Computed values

compound & symmetry & system & theory & remark & result \\
\hline
gas-phase reaction GeMe3(nPr) → GeMe3 + nPr & - & - & CCSD(T)//PBE0-D3(BJ) & - & bond dissociation enthalpy, ΔH_298 329.4 kJ mol⁻¹ \\
Sn-substituted HfO$_{2}$ (monoclinic, P21/c) with a Sn cation fraction of 6.25% & - & lattice-matched to the polar phase's (111) plane under -2% biaxial strain, own minimum-energy orientation, cation disorder from a single Hf$_{30}$Sn$_{2}$O$_{64}$ SQS & r2SCAN+rVV10 & the monoclinic phase is strongly distorted & cell volume normalized per cation site 34.14 Å3; mean in-plane stress (tensile positive) -4.3 GPa \\
gas-phase reaction BMe2(OSiH3) → BMe(OSiH3) + Me & - & - & ωB97M(2)//PBE0-D3(BJ) & not checked against measurements & bond dissociation enthalpy, ΔH_298 432.6 kJ mol⁻¹ \\
CH$_{4}$(a) → CH$_{3}$(a) + H(a) on the Ru(10$\bar{1}$1) facet & - & - & RPBE//rev-vdW-DF2 & not checked against measurements & ΔE of reaction with adsorbates at infinite separation -0.28 eV \\
the gas-phase dissociative electron attachment e⁻ + SnCl(NMe2)2 → SnCl(NMe2)⁻ + NMe2 & - & - & PBE0-D3(BJ)//ωB97X-D3(BJ) & not checked against measurements & thermochemical threshold E$_{th}$(0 K) -0.18 eV \\
neutral Si atom interacting with a neutral Sb atom in vacuum & - & lowest-energy electronic solution found, vs. two non-interacting atoms & scalar-relativistic LDA & not checked against measurements & two-body interaction energy at 2.2 Å separation -3.808 eV \\
cyclo[CH2CH2CH2CH2CH2] adsorbed on Ni(111) & - & - & rev-vdW-DF2 & this method missed its lab check & chemisorption or physisorption energy (negative if bound) -0.52 eV; energy of formation from CH$_{4}$(g) and H$_{2}$(g) 2.94 eV \\
vacancy-compensated Bi-doped Hf$_{0.5}$Zr$_{0.5}$O$_{2}$ in the antipolar Pbca structure, 12.5% Bi on cation sites, 3.12% V_O on O sites & - & zero stress, one Hf$_{14}$Zr$_{14}$Bi$_{4}$O$_{62}$ special quasirandom structure (SQS) & HSE06 on r2SCAN+rVV10 geometries & not checked against measurements & energy difference from the polar Pca2_1 phase, E − E(Pca2_1) 8.9 meV per formula unit \\
first transition state in the aqueous cleavage of the Si-Si bond of Si(OSiH3)(SiH3)(OH)-SiH3 (a cluster model of silicon with oxygen) by HF2⁻ & - & 3 further explicit waters, etchant at 1 mol/L, associative path; at this point: Si-F forms and 2 H transfers & B3LYP-D4/C-PCM & - & Si-Si bond distance (bond to the leaving group) 2.342 angstrom; absolute value of the imaginary frequency 72 1/cm; r(Si–F, forming) 2.143 angstrom; ∠(incoming group···central atom–leaving group) 77 ° \\
h-BN & P63/mmc & vacancy of B, at the measured lattice, charge -1, spin 1, about D3h symmetry, nucleus: B with 3 N at 1.44 to 1.45 Å, 2.81 Å from the atom with the most spin, mean of 3 alike & r2SCAN on HSE06 geometries & in a test radical the isotropic part was over 25% off the all-electron value & ¹¹B Fermi contact term A$_{iso}$ -1.24 MHz; dipolar hyperfine coupling T of ¹¹B (A∥ = a$_{iso}$ + 2T) 0.53 MHz \\
O diffusion along the coherent interface of Rh(111) with Ru(0001) & - & domain matching at 1:1 surface unit cells, 0° twist, Ru carrying strains of -0.6% and -0.6% & r²SCAN & this method missed its lab check; an idealized interface & energy of substitutional O relative to the lowest-energy O configuration there 0.03 eV; excess energy of O on an interstitial site over the most favorable O configuration there 0.00 eV \\
one Ag atom on free-standing graphene with a four-atom hole (one C and its three neighbours) whose 6 rim atoms each carry one H & - & - & r2SCAN+rVV10 & this method missed its lab check & E$_{bind}$ at the most favourable binding site, free-atom reference, positive when bound 0.81 eV; ΔE$_{TS}$ for atom permeation, referenced to the gas-phase atom 0.12 eV; adsorption energy at the most stable site relative to bulk Ag, negative if more stable than the bulk 2.35 eV; formation energy of the pass-through transition state, referenced to bulk Ag 3.29 eV; energy relative to an adatom on the pristine sheet at its deepest site -0.54 eV; energy at the top of the pass-through path measured from the adatom state on the pristine monolayer 0.40 eV \\
vacuum-separated Hf$_{0.5}$Zr$_{0.5}$O$_{2}$ (100) slab containing 4 cation planes and constructed from the non-centrosymmetric orthorhombic structure (space group Pca2_1) & - & polarization along c, alternating Hf and Zr planes, 2 O per 26 Å² cell on each surface replaced by 2 F each & PBEsol on r2SCAN+rVV10 geometries & not checked against measurements & γ$_{surf}$ (mean of both faces, relative to the crystal and free HF and H2O at 0 K) -1.0 J/m^2; energy with respect to the bulk monoclinic (P21/c) phase and isolated HF and H$_{2}$O molecules at 0 K -352.4 meV per cation; bulk energy difference ΔE, parent phase minus monoclinic (P21/c) phase 55.2 meV per cation; reaction energy ΔE$_{r}$ of the pristine film with HF, releasing H$_{2}$O, per O replaced by 2 F (negative if favourable) -2.015 eV; vacuum level (VL) offset of the +P face with respect to the −P face -0.02 eV \\
lone palladium (Pd) atom on free-standing monolayer h-BN with an isolated B vacancy, lattice stretched 4% in both in-plane directions & - & - & rev-vdW-DF2 on r2SCAN+rVV10 geometries & not checked against measurements; leaving the opening costs more & energy barrier for passing through the monolayer from the landing site 1.01 eV \\
nitrogen-on-oxygen substitutional defect in amorphous indium-gallium-zinc oxide (In:Ga:Zn molar ratio of 3:1:1) & - & where the host O had one 2.00 Å bond to Ga and three bonds to In of 2.19, 2.32 and 2.34 Å & HSE06 (relaxed in HSE06) & a learned potential made the glass; not checked against measurements, and a related check on crystals missed; one site in one model & correlation energy U including structural relaxation -0.23 eV \\
InGaZnO$_{4}$ (R3m) containing 3.1×10²¹ cm⁻³ of S_O defects (6.25% of O sites) & - & crystal with Ga and Zn in separate layers, periodic array of neutral dopants, site beside 1 Ga and 3 Zn, at the undoped r2SCAN lattice, site symmetry 3m & r²SCAN & not checked against measurements; another form is close in energy, and other methods may prefer it & average bond length around S 2.209 angstrom; smallest first-neighbour distance around sulfur 2.194 angstrom; longest first-neighbour distance around the sulfur atom 2.253 angstrom; S off-center displacement 0.18 angstrom; average nearest-neighbor distance of the replaced atom in the undoped crystal 1.988 angstrom; mean Δa/a$_{0}$ (free cell) 1.249 % \\